First-principles data

1. ZnCd3STe3 in #156: r2SCAN+SOC mh* (harmonic average over directions) 0.198 m₀